Calculated properties

* BaRuZnP [P4/nmm], 99Ru Mössbauer effect: r2SCAN meta-GGA isomer shift against Ru metal (Ru) -0.36 mm/s, quadrupole coupling (Ru) 0.47 mm/s, field gradient Vzz (Ru) 6.04 ×10²¹ V/m², field gradient's asymmetry (Ru) 0.00
* FeRuRhSi [F-43m], 99Ru Mössbauer effect: r2SCAN meta-GGA isomer shift against Ru metal (Ru) -0.45 mm/s, quadrupole coupling (Ru) 0.00 mm/s
* MgRuCuGa [F-43m], 99Ru Mössbauer spectrum: r2SCAN meta-GGA isomer shift against Ru metal (Ru) -0.50 mm/s, quadrupole coupling (Ru) 0.00 mm/s
* Ba2Ru2As2N [C2/m], 99Ru Mössbauer effect: r2SCAN meta-GGA isomer shift against Ru metal (Ru) -0.34 mm/s, quadrupole coupling (Ru) 0.18 mm/s, field gradient Vzz (Ru) 2.32 ×10²¹ V/m², field gradient's asymmetry (Ru) 0.24
* HfRuIr6 [P4/mmm], 99Ru Mössbauer effect: r2SCAN meta-GGA isomer shift against Ru metal (Ru) -0.19 mm/s, quadrupole coupling (Ru) 0.16 mm/s, field gradient Vzz (Ru) 2.02 ×10²¹ V/m², field gradient's asymmetry (Ru) 0.00
* Zr2RuPd [P4/mmm], 99Ru Mössbauer spectrum: r2SCAN meta-GGA isomer shift against Ru metal (Ru) 0.02 mm/s, quadrupole coupling (Ru) 0.19 mm/s, field gradient Vzz (Ru) 2.46 ×10²¹ V/m², field gradient's asymmetry (Ru) 0.00
* TaMnRuSi [F-43m], 99Ru Mössbauer effect: r2SCAN meta-GGA isomer shift against Ru metal (Ru) -0.22 mm/s, quadrupole coupling (Ru) 0.00 mm/s
* Fe2Ru2Ir5 [C2/m], 99Ru Mössbauer effect: r2SCAN meta-GGA isomer shift against Ru metal (Ru) -0.08 mm/s, quadrupole coupling (Ru) 0.05 mm/s, field gradient Vzz (Ru) 0.70 ×10²¹ V/m², field gradient's asymmetry (Ru) 0.41
* La6Ru2Ge [C2/c], 99Ru Mössbauer effect: r2SCAN meta-GGA isomer shift against Ru metal (Ru) 0.13 mm/s, quadrupole coupling (Ru) 1.01 mm/s, field gradient Vzz (Ru) 13.0 ×10²¹ V/m², field gradient's asymmetry (Ru) 0.08
* Sr2RuO5 [Pnma], 99Ru Mössbauer effect: r2SCAN meta-GGA isomer shift against Ru metal (Ru) 0.33 mm/s, quadrupole coupling (Ru) 0.78 mm/s, field gradient Vzz (Ru) 10.1 ×10²¹ V/m², field gradient's asymmetry (Ru) 0.88
* Nb3Ru [P4/mmm], 99Ru Mössbauer effect: r2SCAN meta-GGA isomer shift against Ru metal (Ru) 0.06 mm/s, quadrupole coupling (Ru) 0.64 mm/s, field gradient Vzz (Ru) 8.23 ×10²¹ V/m², field gradient's asymmetry (Ru) 0.00
* face-centered cubic ruthenium, 99Ru Mössbauer effect: r2SCAN meta-GGA isomer shift against Ru metal (Ru) 0.04 mm/s, quadrupole coupling (Ru) 0.00 mm/s
* C24H16Cl4I2N4O4Ru2 [P-1], 99Ru Mössbauer spectrum: r2SCAN+rVV10 isomer shift against Ru metal (Ru) -0.18 mm/s, quadrupole coupling (Ru) 0.96 mm/s, field gradient Vzz (Ru) 12.4 ×10²¹ V/m², field gradient's asymmetry (Ru) 0.21
* Y4Ru2Pd [R-3m], 99Ru Mössbauer effect: r2SCAN meta-GGA isomer shift against Ru metal (Ru) 0.19 mm/s, quadrupole coupling (Ru) -0.01 mm/s, field gradient Vzz (Ru) -0.13 ×10²¹ V/m², field gradient's asymmetry (Ru) 0.00
* RuIr2Sn7 [Fmm2], 99Ru Mössbauer effect: r2SCAN meta-GGA isomer shift against Ru metal (Ru) -0.60 mm/s, quadrupole coupling (Ru) -0.28 mm/s, field gradient Vzz (Ru) -3.67 ×10²¹ V/m², field gradient's asymmetry (Ru) 0.06
* Y3Zr3RuBi2 [P-62m], 99Ru Mössbauer effect: r2SCAN+rVV10 isomer shift against Ru metal (Ru) 0.30 mm/s, quadrupole coupling (Ru) 0.28 mm/s, field gradient Vzz (Ru) 3.65 ×10²¹ V/m², field gradient's asymmetry (Ru) 0.00
* La2Ru2Cu [Immm], 99Ru Mössbauer effect: r2SCAN meta-GGA isomer shift against Ru metal (Ru) 0.05 mm/s, quadrupole coupling (Ru) 0.50 mm/s, field gradient Vzz (Ru) 6.48 ×10²¹ V/m², field gradient's asymmetry (Ru) 0.98
* SrRuGa2 [R-3m], 99Ru Mössbauer effect: r2SCAN meta-GGA isomer shift against Ru metal (Ru) -0.35 mm/s, quadrupole coupling (Ru) 0.18 mm/s, field gradient Vzz (Ru) 2.39 ×10²¹ V/m², field gradient's asymmetry (Ru) 0.00
* Y5RuCu4 [P4/mmm], 99Ru Mössbauer effect: r2SCAN meta-GGA isomer shift against Ru metal (Ru) -0.12 mm/s, quadrupole coupling (Ru) 0.21 mm/s, field gradient Vzz (Ru) 2.66 ×10²¹ V/m², field gradient's asymmetry (Ru) 0.00
* Ti2Ru [Cmcm], 99Ru Mössbauer effect: r2SCAN meta-GGA isomer shift against Ru metal (Ru) 0.09 mm/s, quadrupole coupling (Ru) -0.18 mm/s, field gradient Vzz (Ru) -2.29 ×10²¹ V/m², field gradient's asymmetry (Ru) 0.41
* MoRuB [Pnma], 99Ru Mössbauer spectrum: r2SCAN meta-GGA isomer shift against Ru metal (Ru) -0.05 mm/s, quadrupole coupling (Ru) -0.68 mm/s, field gradient Vzz (Ru) -8.75 ×10²¹ V/m², field gradient's asymmetry (Ru) 0.39
* Y2RuIrGe2 [Pmc21], 99Ru Mössbauer spectrum: r2SCAN meta-GGA isomer shift against Ru metal (Ru) -0.40 mm/s, quadrupole coupling (Ru) 0.49 mm/s, field gradient Vzz (Ru) 6.29 ×10²¹ V/m², field gradient's asymmetry (Ru) 0.61
* LaMg2Ru [Cmcm], 99Ru Mössbauer effect: r2SCAN meta-GGA isomer shift against Ru metal (Ru) -0.23 mm/s, quadrupole coupling (Ru) 0.88 mm/s, field gradient Vzz (Ru) 11.3 ×10²¹ V/m², field gradient's asymmetry (Ru) 0.08
* MgVCoRu [F-43m], 99Ru Mössbauer spectrum: r2SCAN meta-GGA isomer shift against Ru metal (Ru) -0.02 mm/s, quadrupole coupling (Ru) -0.01 mm/s, field gradient Vzz (Ru) -0.172 ×10²¹ V/m², field gradient's asymmetry (Ru) 0.00